1. orthorhombic Sc₂Ni₅Cu₅ intermetallic in Pmmm, orthorhombic, substitutional Hf impurity at the Sc site (HfSc) (next to 10 Cu and 8 Ni), 1-in-4 replacement: r2SCAN meta-GGA a-axis lattice constant 3.950 Å, b-axis length 4.793 Å, lattice constant c 8.250 Å, average bond length at the dopant site (18 nearest neighbors) 3.001 Å, relative variation of the volume per atom 0.115 %
2. ordered MoS₁.₅Te₀.₅, substitutional vanadium impurity at the Mo site (next to 4 S and 2 Te) in a sheet, 1-in-12 replacement: r2SCAN meta-GGA a-axis lattice constant 3.283 Å, b-axis length 5.652 Å, thickness t measured between outermost atomic centres 3.481 Å, average bond length at the dopant site (6 nearest neighbors) 2.466 Å, areal strain based on area per atom 0.525 %